Calculated properties

formula & symmetry & system & method & remark & direct multiphonon capture cross-section at 300 K (electron capture at charge -1) [cm²] \\
\hline
monoclinic HfO2 & P21/c & vacancy of Hf next to interstitial H, net spin 0 μB at charge -1 and 1 μB at charge -2, in a metastable form at charge -2 & HISS + one-dimensional multiphonon theory with HSE06 coupling & a lower electronic state was found; one charge is never the lowest (negative U); one vibration describes it poorly; from an extrapolated curve; such values missed their lab check badly, and real capture can be far faster & 7.5e-20 \\